We ran PBEsol on tetragonal AlInLiMg3 in P4mm and found that its 300 K nanowire resistivity for a square cross section 8 nm on a side is 14.9 μΩ-cm.

We ran PBEsol on trigonal N2Ti3Zn in P-3m1 and found that its 300 K nanowire resistivity for a square cross section 8 nm on a side is 57.5 μΩ-cm and its weight resistivity due to phonon scattering (T = 300 K) is 206.0 μΩ cm g/cm³.

When trigonal AlLi4Zn in P3m1 is calculated with PBEsol, the 300 K nanowire resistivity for a square cross section 8 nm on a side is 24.1 μΩ-cm and the weight resistivity due to phonon scattering (T = 300 K) is 29.4 μΩ cm g/cm³.

When tetragonal Ca4Cd3H in I-4m2 is calculated with PBEsol, the 300 K nanowire resistivity for a square cross section 8 nm on a side is 24.5 μΩ-cm.

We ran PBEsol on rhombohedral LiPd in R-3m and found that its 300 K nanowire resistivity for a square cross section 8 nm on a side is 7.8 μΩ-cm.

We ran PBEsol on hexagonal CNbTlZr in P-6m2 and found that its 300 K nanowire resistivity for a square cross section 8 nm on a side is 58.7 μΩ-cm.

When hexagonal SrTl2 in P63/mmc is calculated with PBEsol, the 300 K nanowire resistivity for a square cross section 8 nm on a side is 76.3 μΩ-cm.

We ran PBEsol on tetragonal BaIn4 in I4/mmm and found that its 300 K nanowire resistivity for a square cross section 8 nm on a side is 54.7 μΩ-cm.

When Li2NiGa in F-43m is calculated with PBEsol, the 300 K nanowire resistivity for a square cross section 8 nm on a side is 18.6 μΩ-cm.

When tetragonal Cu2Hf in I4/mmm is calculated with PBEsol, the 300 K nanowire resistivity for a square cross section 8 nm on a side is 46.2 μΩ-cm.

When tetragonal ordered PdHg0.5Zn0.5 in I4/mmm is calculated with PBEsol, the 300 K nanowire resistivity for a square cross section 8 nm on a side is 12.1 μΩ-cm.

When ScIrBi in F-43m is calculated with PBEsol, the 300 K nanowire resistivity for a square cross section 8 nm on a side is 44.5 μΩ-cm.

We ran PBEsol on rhombohedral GaPt3Y2 in R-3m and found that its 300 K nanowire resistivity for a square cross section 8 nm on a side is 17.0 μΩ-cm.

When tetragonal AgHf2Nb4 in I4/mmm is calculated with PBEsol, the 300 K nanowire resistivity for a square cross section 8 nm on a side is 38.2 μΩ-cm.

We ran PBEsol on rhombohedral B2CScZr in R3m and found that its 300 K nanowire resistivity for a square cross section 8 nm on a side is 29.7 μΩ-cm and its weight resistivity due to phonon scattering (T = 300 K) is 77.4 μΩ cm g/cm³.

When tetragonal P2ThY in P4/mmm is calculated with PBEsol, the 300 K nanowire resistivity for a square cross section 8 nm on a side is 26.5 μΩ-cm.